{"compound": "OH-terminated m-HfO2(-111) (terminal OH: 2.3 nm⁻², bridging OH: 2.3 nm⁻²)", "system": "C atom (in C6H14O2Ti; bonded to 3 H and C; 3.6 Å above the adsorbate-free surface's top heavy atom; one of 2 alike) of the adsorbed product of the step O-H* + O-Ti(OiPr)3* → (O)2Ti(OiPr)2* + iPrOH (earlier: Ti(OiPr)4 binds at O-H and loses OiPr as iPrOH), coverage 0.76 × 10¹⁴ cm⁻²", "method": "HSE06 ΔSCF on r²SCAN+rVV10 geometries", "remark": "its lab check passed, but had no case like this; the product may have lower forms", "E_B(C 1s) (adsorbate-free surface E_vac = 0, calibrated to one experimental line) [eV]": 290.02}
{"compound": "amorphous SiO2 bearing 4.1 fluorine atoms per square nanometer", "system": "C atom (bonded to H, 2 C and Hf; one of 8 alike) of intact adsorbed Hf(MeCp)2Me(OMe), coverage 0.69 × 10¹⁴ cm⁻²", "method": "r²SCAN ΔSCF on r²SCAN+rVV10 geometries", "remark": "its lab check passed, but had no case like this; one small patch, and a learned potential made the glass; the surface is metastable, as it has a lower form; partly dissociated, with a bond stretched by over 18%", "E_B(C 1s) (adsorbate-free surface E_vac = 0, calibrated to one experimental line) [eV]": 290.39}
{"compound": "hydroxylated anatase TiO2(001), with 4.7 terminal OH per nm²", "system": "C atom (in C8H20N2Ti; bonded to 2 H, N and C; one of 4 alike) of the adsorbed product of the step O-H* + O-Ti(NEt2)3* → (O)2Ti(NEt2)2* + HNEt2 (earlier: Ti(NEt2)4 binds at O-H and loses NEt2 as HNEt2), coverage 0.78 per nm²", "method": "r²SCAN ΔSCF on r²SCAN+rVV10 geometries", "remark": "its lab check passed, but had no case like this; the real surface's full reconstruction is left out; the product may have lower forms", "E_B(C 1s) (adsorbate-free surface E_vac = 0, calibrated to one experimental line) [eV]": 291.01}
{"compound": "pristine (0001) facet of α-phase Al2O3", "system": "C atom (bonded to 3 H and N) of intact adsorbed HNEtMe, coverage 0.73 × 10¹⁴ cm⁻²", "method": "r²SCAN ΔSCF on r²SCAN+rVV10 geometries", "E_B(C 1s) (adsorbate-free surface E_vac = 0, calibrated to one experimental line) [eV]": 291.52}